First-principles data

| formula | space group | system | functional | remark | result |
|---|---|---|---|---|---|
| attack of HF2⁻, accompanied by NH4⁺, that cleaves the Si–N bond of Si(CH2SiH3)(OH)2-NHSiH3 (a molecular model of SiCN) in water | - | 3 extra explicit H2O, [preassociated etchant] = 1 M, associative mechanism | B3LYP-D4/C-PCM | this method missed its lab check; ωB97M-V's Si-N barriers are far below those from measured etch rates | Gibbs energy rise at 25 °C (between the two points that set ωB97M-V's barrier) 60.1 kJ/mol |
| orthorhombic Ru2Si | Pnma | freestanding NW (wire axis ∥ [100], D = 0.87 nm), periodic Ru16Si8 cell of 24 atoms, current parallel to the wire, at 300 K | RPBE on rescaled r2SCAN geometries | not checked against measurements; partly reconstructed from the ideal cut | ballistic conductance (Fermi level shifted by -0.2 eV) 3.62 G₀; ballistic conductance (Fermi level shifted by -0.1 eV) 3.00 G₀; ballistic conductance (Fermi level shifted by +0.1 eV) 3.35 G₀; ballistic conductance (Fermi level shifted by +0.2 eV) 4.13 G₀ |